Computed values

With LDA, we obtain for Sc₈Sn₃GeSe₄ in R-3m (remark: doubtful: it includes the strain energy of another functional's geometry) a ΔE_mix vs. R-3m Sc₂GeSe and R-3m Sc₂SnSe of 16.90 meV/atom.